## Hf2Sn (I4/mmm)
r2SCAN results
ρ: 12.15 g/cc
E_coh per atom: 5.66 eV per atom
electronic DOS g(EF): 0.372 per eV per atom

## Mg3V2O8 (Cmce)
HSE06 results
formation energy per atom: -2.68 eV per atom

## Pd2Cd3 (Immm), (001) surface
RPBE results
remark: relaxed again to a volume 10% larger than its try's
H adsorption energy (RPBE): 0.47 eV

## barium platinum oxide (Ba4PtO6) (R-3c), put: acceptor, on: cation, density: 19, kelvin: 700, level: hse06-edges
py-sc-fermi, on r²SCAN's energies with HSE06's band edges results
log10 valence-band hole density (cm⁻³, T = 700 K): 17.3
Fermi level relative to the VBM at 700 K: 0.41 eV

## CuBS2 (P41212), point defect H_i
r²SCAN+rVV10, against HSE06's band edges results
deepest defect level measured from the nearest band edge: 0.65 eV
donor level below the CBM: 2.25 eV
acceptor level position above Ev: 0.65 eV

## Be4AlC2N (P3m1)
r2SCAN results
average volume per atom: 7.7 Å^3/atom

## KNaCaLu4O8 (P21/m)
r2SCAN results
ρ: 6.70 g/cc
formation energy ΔEcp relative to the most competing phases: 45 meV per atom
E_coh per atom: 6.23 eV per atom

## potassium copper niobium sulfide (KCu2NbS4) (Ama2)
HSE06 results
average volume per atom: 24.5 Å^3/atom

## SrTh(BO3)2 (Pmn21)
HSE06 results
formation energy per atom: -3.15 eV per atom

## calcium magnesium gold iodide (CaMgAuI5) (C2/m)
r²SCANh results
magnetization M: 0.00 μB/atom

## Ge15Se2 (P-3m1)
r²SCAN+rVV10 results
mean surface energy of the equilibrium morphology: 0.42 J m-2
largest {hkl} Wulff area fraction: 73 %
particle flatness (Wulff model): 5.13
equilibrium crystal shape (ECS) elongation: 1
equilibrium morphology sphericity: 0.61
formation energy of a 5 nm nanoparticle: 0.097 eV per atom

## hafnium germanate (HfGeO4) (I41/a)
r²SCAN0 results
theoretical bandgap energy: 7.58 eV